Calculations on tetragonal KIr₂HgPb₅ in I4/mcm (face: (0 0 1)) with r2SCAN, with faces that a learned potential relaxed and DFT didn't yield a formation energy of a 5 nm nanoparticle from MLIP-relaxed slabs (no DFT relaxation) of 0.101 eV/atom.
Calculations on the (110) surface of Cu7Ta2Nb3VO18 in C2/m with r2SCAN meta-GGA yield a work function Φ of 4.33 eV.
Calculations on zinc-blende GaAs in F4̄3m with r2SCAN+rVV10 yield a ρ_calc of 5.34 g/cm³, an energy relative to competing phases of -441 meV per atom and an E_coh of 3.49 eV/atom. When it is measured, the density is 5.32 g/cm³ (cubic, 298 K) and the cohesive energy is 3.17 eV per atom (enthalpy of atomisation).
Calculations on hexagonal BeWO₄(213̄0) in P6₃mc with r2SCAN meta-GGA (remark: perhaps lowered by a distortion) yield a γ_surf of 0.37 J/m^2.
Calculations on orthorhombic BiZnF₇ in Pmma with r2SCAN+rVV10 yield a net spin moment of 0.00 μB/atom.
With r2SCAN+rVV10, we obtain for the (110) surface of GeSeS in I212121 a γ_surf of 0.53 J/m^2.
With r2SCAN meta-GGA, we obtain for MgTa2B6 in P6/mmm a heat of formation of -0.57 eV/atom.
Calculations on orthorhombic BaLu₂S₄ in Pnma with r2SCAN meta-GGA yield a heat of formation of -2.43 eV/atom.
Calculations on Sm2ReBC in Pnma with r2SCAN meta-GGA yield a ρ_calc of 9.14 g/cm³, an energy relative to competing phases of 88 meV per atom and a N(EF) of 0.43 per eV per atom.
With HSE06 hybrid DFT, we obtain for cubic ordered CsTe₀.₅Se₁.₅ in P2₁3 a calculated direct gap Eg^dir of 2.11 eV.
Calculations on monoclinic Ac₂C₂N in C2/m with r2SCAN+rVV10 yield a volume per atom of 19.7 Å^3/atom.
Calculations on monoclinic Ga₂TaSbO₈ in P2/c with r2SCAN meta-GGA yield a ρ_calc of 7.42 g/cm³, an energy relative to competing phases of 19 meV per atom and an E_coh of 5.43 eV/atom.